{"compound": "tungsten germanide W5Ge3", "space_group": "I4/mcm", "method": "DFT (r2SCAN)", "A({001})/A_total from the Wulff construction [%]": 0.0}
{"compound": "TlLa2O2", "space_group": "I4/mmm", "method": "DFT-PBEsol", "density ρ [g cm⁻³]": 7.47, "energy relative to the most stable decomposition products [meV atom⁻¹]": 13, "total DOS at the Fermi energy [per eV per atom]": 0.25}
{"compound": "titanium iridium platinum germanide Ti16IrPt15Ge16", "space_group": "I-43m", "method": "DFT (r2SCAN)", "enthalpy of formation [eV/atom]": -0.96}
{"compound": "LiCu3Cd6Ga4S14", "space_group": "C2", "method": "DFT (r2SCAN)", "average volume per atom [Å^3/atom]": 21.6}
{"compound": "ZnSiN2", "space_group": "I-42d", "method": "hybrid DFT (HSE06)", "enthalpy of formation [eV/atom]": -0.87}
{"compound": "monoclinic HfMo2O8", "space_group": "C2/c", "method": "hybrid DFT (HSE06)", "theoretical bandgap [eV]": 4.38}
{"compound": "Ni16Si8C", "space_group": "P-1", "system": "spin polarization neglected", "method": "DFT (r2SCAN)", "theoretical bandgap [eV]": 0.00}
{"compound": "Tl2Cr3O12", "space_group": "C2/c", "method": "r²SCAN+U", "density ρ [g cm⁻³]": 5.91, "energy relative to the most stable decomposition products [meV atom⁻¹]": 87}